Simulation summary

Within r2SCAN+rVV10, one ruthenium atom on an unsupported, defect-free monolayer of 1T-TiS2 (remark: not checked against measurements; assumes that the spin changes freely) is found to have a trans-sheet penetration energy barrier measured from the as-landed position of 1.63 eV and a through-plane migration barrier across the sheet from the deepest site of 1.76 eV.
Within RPBE on r2SCAN+rVV10 geometries, isolated indium atom on a free-standing hexagonal BN monolayer with a single nitrogen vacancy (remark: not checked against measurements) is found to have a penetration barrier from above, relative to the landing site of 5.47 eV and a through-layer migration barrier for an atom landing on the lower face, relative to its landing site of 5.47 eV.
single Hf atom on free-standing ML 1H-MoSe2 with one empty Se column was studied in r2SCAN+rVV10 (remark: not checked against measurements; leaving the opening costs more), where its trans-sheet penetration energy barrier measured from the as-landed position equals 2.19 eV.
Within HSE06+rVV10 on r2SCAN+rVV10 geometries, Cu single atom on freestanding 1H-MoS2 (monolayer) with a 21.8° tilt grain boundary of 5-7 dislocation cores and S-S bonds (remark: not checked against measurements; leaving the opening costs more) is found to have a trans-sheet penetration energy barrier measured from the as-landed position of 0.31 eV.
Within r2SCAN+rVV10, a lone aluminum (Al) atom on free-standing monolayer h-BN with an isolated B vacancy, lattice stretched 2% in both in-plane directions (remark: not checked against measurements; the saddle is unconfirmed; leaving the opening costs more) is found to have a trans-sheet penetration energy barrier measured from the as-landed position of 0.00 eV.
isolated cadmium atom on a free-standing hexagonal BN monolayer with a single nitrogen vacancy was studied in rev-vdW-DF2 on r2SCAN+rVV10 geometries (remark: not checked against measurements), where its penetration barrier from above, relative to the landing site equals 4.96 eV and its through-layer migration barrier for an atom landing on the lower face, relative to its landing site equals 4.95 eV.
Within RPBE on r2SCAN+rVV10 geometries, single Ir atom on suspended single-layer 1T-ZrS2 with one V_S in the top face (remark: not checked against measurements) is found to have a penetration barrier from above, relative to the landing site of 1.55 eV and a through-layer migration barrier for an atom landing on the lower face, relative to its landing site of 2.14 eV.
Within r2SCAN+rVV10, isolated silver atom on a free-standing hexagonal BN monolayer with a single boron vacancy (remark: not checked against measurements; assumes that the spin changes freely; leaving the opening costs more) is found to have a trans-sheet penetration energy barrier measured from the as-landed position of 1.30 eV.
Within rev-vdW-DF2 on r2SCAN+rVV10 geometries, one K atom on suspended single-layer 1H-MoS2 containing one Mo vacancy (remark: not checked against measurements) is found to have a trans-sheet penetration energy barrier measured from the as-landed position of 2.62 eV.
Within r2SCAN+rVV10, one potassium atom on an unsupported, defect-free monolayer of 1T-PtSe2 (remark: not checked against measurements; may not be converged) is found to have a trans-sheet penetration energy barrier measured from the as-landed position of 4.90 eV.
single Na atom on freestanding pristine monolayer GaS was studied in rev-vdW-DF2 on r2SCAN+rVV10 geometries (remark: not checked against measurements), where its trans-sheet penetration energy barrier measured from the as-landed position equals 2.28 eV.
one Ga atom on free-standing pristine monolayer 1H-MoSe2 was studied in r2SCAN+rVV10 (remark: not checked against measurements), where its trans-sheet penetration energy barrier measured from the as-landed position equals 3.15 eV.
Within HSE06+rVV10 on r2SCAN+rVV10 geometries, one Mn atom on a free-standing trigonal-prismatic (1H) WS2 monolayer missing one S atom from its upper face (remark: not checked against measurements; assumes that the spin changes freely) is found to have a penetration barrier from above, relative to the landing site of 6.33 eV and a through-layer migration barrier for an atom landing on the lower face, relative to its landing site of 4.40 eV.
one Ir atom on free-standing pristine monolayer 1H-MoS2, at 2% biaxial tension was studied in HSE06+rVV10 on r2SCAN+rVV10 geometries (remark: not checked against measurements), where its trans-sheet penetration energy barrier measured from the as-landed position equals 1.63 eV.
Within HSE06+rVV10 on r2SCAN+rVV10 geometries, one Pd atom on free-standing monolayer 1H-MoS2 with a vacancy of one Mo and three of its S neighbours (cut from the upper face) (remark: not checked against measurements; assumes that the spin changes freely; leaving the opening costs more) is found to have a penetration barrier from above, relative to the landing site of 0.68 eV and a through-layer migration barrier for an atom landing on the lower face, relative to its landing site of 0.04 eV.
isolated Hf atom on defective free-standing ML GaS (one V_S, upper face) was studied in r2SCAN+rVV10 (remark: not checked against measurements; a trap on the path costs more to leave; from below, a trap on the path costs more to leave; assumes that the spin changes freely; leaving the opening costs more), where its penetration barrier from above, relative to the landing site equals 2.17 eV and its through-layer migration barrier for an atom landing on the lower face, relative to its landing site equals 0.09 eV.